1. a shorted capacitor of polar (Pca21) ZrO2 (001) between IrAl(110) electrodes, 8 cation planes thick, CsCl-type IrAl strained to fit the film, abrupt single-domain model, polarization counted from cubic fluorite, polarized from bottom to top, with one O moved from the film's outermost layer into the electrode at the top interface, one per 80 Å², neutral cell: r2SCAN+rVV10 (remark: not checked against measurements) distance from the emptied site to the nearest Zr (after relaxation) 1.77 Å, distance from the emptied site to the nearest O (after relaxation) 1.85 Å, distance from the emptied site to the nearest Ir (after relaxation) 1.98 Å, distance from the emptied site to the nearest Al (after relaxation) 2.98 Å, distance from the moved O to the nearest Ir (after relaxation) 2.09 Å, distance from the moved O to the nearest Al (after relaxation) 1.82 Å